Simulation summary

r2SCAN predicts that La4Zr3O12 (space group P-1) has a r.m.s. amplitude of vibration of lanthanum parallel to the a axis at 298 K of 0.070 angstrom, an rms displacement of La along the b axis at 298 K of 0.063 angstrom, an rms thermal displacement of La atoms parallel to c at 298 K of 0.070 angstrom, a r.m.s. amplitude of vibration of zirconium parallel to the a axis at 298 K of 0.060 angstrom, an rms displacement of Zr along the b axis at 298 K of 0.062 angstrom and an rms thermal displacement of Zr atoms parallel to c at 298 K of 0.068 angstrom.
r2SCAN predicts that RhBaF5 (space group P2_12_12_1) has a r.m.s. amplitude of vibration of fluorine parallel to the a axis at 298 K of 0.121 angstrom, an rms displacement of F along the b axis at 298 K of 0.115 angstrom and an rms thermal displacement of F atoms parallel to c at 298 K of 0.115 angstrom.
r2SCAN predicts that Sr4(CN2)N2 (space group Pnma) has a r.m.s. amplitude of vibration of strontium parallel to the a axis at 298 K of 0.100 angstrom, an rms displacement of Sr along the b axis at 298 K of 0.095 angstrom, an rms thermal displacement of Sr atoms parallel to c at 298 K of 0.107 angstrom, a r.m.s. amplitude of vibration of carbon parallel to the a axis at 298 K of 0.118 angstrom, an rms displacement of C along the b axis at 298 K of 0.112 angstrom and an rms thermal displacement of C atoms parallel to c at 298 K of 0.117 angstrom.
r2SCAN+rVV10 predicts that Sr3AsN (space group Pnma) has a r.m.s. amplitude of vibration of nitrogen parallel to the a axis at 298 K of 0.092 angstrom, an rms displacement of N along the b axis at 298 K of 0.091 angstrom and an rms thermal displacement of N atoms parallel to c at 298 K of 0.094 angstrom.
r2SCAN gives Yb2O2S (space group P-3m1) an rms thermal displacement of Yb atoms parallel to c at 298 K of 0.068 angstrom, an rms displacement of Yb perpendicular to c at 298 K of 0.063 angstrom, an rms thermal displacement of O atoms parallel to c at 298 K of 0.074 angstrom, an rms displacement of O perpendicular to c at 298 K of 0.074 angstrom, an rms thermal displacement of S atoms parallel to c at 298 K of 0.071 angstrom and an rms displacement of S perpendicular to c at 298 K of 0.075 angstrom.
r2SCAN gives ZnAuF6 (space group P21/c) a r.m.s. amplitude of vibration of fluorine parallel to the a axis at 298 K of 0.130 angstrom, an rms displacement of F along the b axis at 298 K of 0.129 angstrom and an rms thermal displacement of F atoms parallel to c at 298 K of 0.131 angstrom.
r2SCAN+U gives FeAlO5P (space group P2_1/c) a r.m.s. amplitude of vibration of iron parallel to the a axis at 298 K of 0.092 angstrom, an rms displacement of Fe along the b axis at 298 K of 0.079 angstrom, an rms thermal displacement of Fe atoms parallel to c at 298 K of 0.083 angstrom, a r.m.s. amplitude of vibration of aluminum parallel to the a axis at 298 K of 0.075 angstrom, an rms displacement of Al along the b axis at 298 K of 0.072 angstrom and an rms thermal displacement of Al atoms parallel to c at 298 K of 0.073 angstrom.
r2SCAN predicts that LaIr2O6 (space group P-31m) has an rms thermal displacement of La atoms parallel to c at 298 K of 0.073 angstrom, an rms displacement of La perpendicular to c at 298 K of 0.090 angstrom, an rms thermal displacement of Ir atoms parallel to c at 298 K of 0.075 angstrom, an rms displacement of Ir perpendicular to c at 298 K of 0.064 angstrom, an rms thermal displacement of O atoms parallel to c at 298 K of 0.099 angstrom and an rms displacement of O perpendicular to c at 298 K of 0.090 angstrom.
r2SCAN+rVV10 gives Al2SeS2 (space group I4_1md) an rms thermal displacement of Al atoms parallel to c at 298 K of 0.108 angstrom, an rms displacement of Al perpendicular to c at 298 K of 0.104 angstrom, an rms thermal displacement of Se atoms parallel to c at 298 K of 0.117 angstrom, an rms displacement of Se perpendicular to c at 298 K of 0.147 angstrom, an rms thermal displacement of S atoms parallel to c at 298 K of 0.105 angstrom and an rms displacement of S perpendicular to c at 298 K of 0.102 angstrom.
r2SCAN gives orthorhombic AlHoO3 a r.m.s. amplitude of vibration of oxygen parallel to the a axis at 298 K of 0.066 angstrom, an rms displacement of O along the b axis at 298 K of 0.065 angstrom and an rms thermal displacement of O atoms parallel to c at 298 K of 0.065 angstrom.
r2SCAN predicts that Ba3CaRu2O9 (space group P-3m1) has an rms thermal displacement of Ba atoms parallel to c at 298 K of 0.083 angstrom, an rms displacement of Ba perpendicular to c at 298 K of 0.080 angstrom, an rms thermal displacement of Ca atoms parallel to c at 298 K of 0.064 angstrom, an rms displacement of Ca perpendicular to c at 298 K of 0.065 angstrom, an rms thermal displacement of Ru atoms parallel to c at 298 K of 0.054 angstrom and an rms displacement of Ru perpendicular to c at 298 K of 0.054 angstrom.
r2SCAN gives IrSnCaO6 (space group P-31c) an rms thermal displacement of O atoms parallel to c at 298 K of 0.092 angstrom and an rms displacement of O perpendicular to c at 298 K of 0.084 angstrom.
r2SCAN+U predicts that ZnFe(CO3)2 (space group P-1) has a r.m.s. amplitude of vibration of carbon parallel to the a axis at 298 K of 0.073 angstrom, an rms displacement of C along the b axis at 298 K of 0.074 angstrom, an rms thermal displacement of C atoms parallel to c at 298 K of 0.079 angstrom, a r.m.s. amplitude of vibration of oxygen parallel to the a axis at 298 K of 0.081 angstrom, an rms displacement of O along the b axis at 298 K of 0.081 angstrom and an rms thermal displacement of O atoms parallel to c at 298 K of 0.097 angstrom.
r2SCAN gives Ag2SrGe2 (space group I4/mmm) an rms thermal displacement of Sr atoms parallel to c at 298 K of 0.104 angstrom, an rms displacement of Sr perpendicular to c at 298 K of 0.095 angstrom, an rms thermal displacement of Ag atoms parallel to c at 298 K of 0.109 angstrom, an rms displacement of Ag perpendicular to c at 298 K of 0.118 angstrom, an rms thermal displacement of Ge atoms parallel to c at 298 K of 0.096 angstrom and an rms displacement of Ge perpendicular to c at 298 K of 0.101 angstrom.
r2SCAN gives NiYGe2 (space group Cmcm) a r.m.s. amplitude of vibration of germanium parallel to the a axis at 298 K of 0.094 angstrom, an rms displacement of Ge along the b axis at 298 K of 0.078 angstrom and an rms thermal displacement of Ge atoms parallel to c at 298 K of 0.079 angstrom.
r2SCAN+U predicts that Sr4Mn3O10 (space group Cmce) has a r.m.s. amplitude of vibration of oxygen parallel to the a axis at 298 K of 0.092 angstrom, an rms displacement of O along the b axis at 298 K of 0.086 angstrom and an rms thermal displacement of O atoms parallel to c at 298 K of 0.094 angstrom.